DFT results

Within DFT (r2SCAN), a disordered solid solution of Ti0.5Hf0.5P2 [Pnma, #62] is found to have a mixing energy of 22.6 meV/atom, a solid-solution interaction parameter W of 0.272 eV per shared site, a density ρ of 6.31 g cm⁻³ and a (V − V_Vegard)/V_Vegard of 0.6 %. A disordered solid solution of Co21Ge1.5W0.5B6 [Fm-3m, #225] was studied in DFT (r2SCAN), where its mixing energy equals -1.2 meV/atom, its solid-solution interaction parameter W equals -0.096 eV per shared site, its net spin moment m_s equals 0.87 μ_B/atom, its density ρ equals 8.90 g cm⁻³ and its (V − V_Vegard)/V_Vegard equals 0.1 %. A disordered solid solution of LaY0.875In0.125O3 [Pnma, #62] was studied in DFT (r2SCAN), where its mixing energy equals 1.9 meV/atom, its solid-solution interaction parameter W equals 0.086 eV per shared site, its density ρ equals 6.13 g cm⁻³ and its (V − V_Vegard)/V_Vegard equals 0.0 %. Within r²SCAN+rVV10, a disordered solid solution of Cd0.875Fe0.125Se [P63mc, #186] is found to have a mixing energy of 7.9 meV/atom, a solid-solution interaction parameter W of 0.145 eV per shared site, a density ρ of 5.54 g cm⁻³ and a (V − V_Vegard)/V_Vegard of 0.2 %. A disordered solid solution of HgSe0.381Te0.619 [P3221, #154] was studied in r²SCAN+rVV10, where its mixing energy equals 9.9 meV/atom, its solid-solution interaction parameter W equals 0.084 eV per shared site, its density ρ equals 8.81 g cm⁻³ and its (V − V_Vegard)/V_Vegard equals 0.7 %. A random alloy of Sr0.905Ba0.095TiO3 [Pm-3m] was studied in DFT (r2SCAN), where its mixing energy equals 0.7 meV/atom, its solid-solution interaction parameter W equals 0.038 eV per shared site, its density ρ equals 5.19 g cm⁻³ and its (V − V_Vegard)/V_Vegard equals 0.4 %. Within DFT (r2SCAN), a disordered solid solution of Co1.5Cr0.5B [I4/mcm, #140] is found to have a mixing energy of 27.0 meV/atom, a solid-solution interaction parameter W of 0.216 eV per shared site, a net spin moment m_s of 0.82 μ_B/atom, a density ρ of 7.86 g cm⁻³ and a (V − V_Vegard)/V_Vegard of 0.8 %. A random alloy of FePt0.75Pd0.25 [P4/mmm] was studied in DFT (r2SCAN), where its mixing energy equals -5.8 meV/atom, its solid-solution interaction parameter W equals -0.062 eV per shared site, its net spin moment m_s equals 1.79 μ_B/atom, its density ρ equals 13.69 g cm⁻³ and its (V − V_Vegard)/V_Vegard equals 0.2 %. Within DFT (r2SCAN), a disordered solid solution of ScV0.75As0.25O4 [I41/amd, #141] is found to have a mixing energy of -0.3 meV/atom, a solid-solution interaction parameter W of -0.008 eV per shared site, a density ρ of 3.93 g cm⁻³ and a (V − V_Vegard)/V_Vegard of 0.0 %. Within DFT (r2SCAN), a disordered solid solution of Ti0.5Zr1.5InN [P63/mmc, #194] is found to have a mixing energy of 25.0 meV/atom, a solid-solution interaction parameter W of 0.267 eV per shared site, a density ρ of 7.19 g cm⁻³ and a (V − V_Vegard)/V_Vegard of 0.5 %. Within DFT (r2SCAN), a disordered solid solution of Ti2.25Zr0.75Si [P42/n, #86] is found to have a mixing energy of 36.2 meV/atom, a solid-solution interaction parameter W of 0.257 eV per shared site, a density ρ of 4.85 g cm⁻³ and a (V − V_Vegard)/V_Vegard of 0.6 %. Within r²SCAN+rVV10, a disordered solid solution of Pb0.733Cu0.267S [Fm-3m, #225] (remark: The cell didn't keep the structure that is given, since its atoms moved up to 1.3 Å from their sites, so its values are those of a distorted form) is found to have a mixing energy of 90.3 meV/atom, a solid-solution interaction parameter W of 0.924 eV per shared site, a density ρ of 7.02 g cm⁻³ and a (V − V_Vegard)/V_Vegard of 5.8 %. Within r²SCAN+U, a random alloy of LaV0.75Sc0.25O3 [P21/c] is found to have a mixing energy of 5.4 meV/atom, a solid-solution interaction parameter W of 0.145 eV per shared site, a density ρ of 6.30 g cm⁻³ and a (V − V_Vegard)/V_Vegard of 0.2 %. Within DFT (r2SCAN), a disordered solid solution of Sc2Ge0.7Si1.3O7 [C2/m, #12] is found to have a mixing energy of 3.8 meV/atom, a solid-solution interaction parameter W of 0.093 eV per shared site, a density ρ of 3.69 g cm⁻³ and a (V − V_Vegard)/V_Vegard of -0.1 %. Within DFT (r2SCAN), a disordered solid solution of V0.25Zr0.75N [Fm-3m, #225] is found to have a mixing energy of 14.4 meV/atom, a solid-solution interaction parameter W of 0.154 eV per shared site, a density ρ of 6.87 g cm⁻³ and a (V − V_Vegard)/V_Vegard of 2.6 %. Within DFT (r2SCAN), a disordered solid solution of La2Bi0.467Te0.533O2 [I4/mmm, #139] is found to have a mixing energy of 18.9 meV/atom, a solid-solution interaction parameter W of 0.381 eV per shared site, a density ρ of 6.78 g cm⁻³ and a (V − V_Vegard)/V_Vegard of 1.1 %.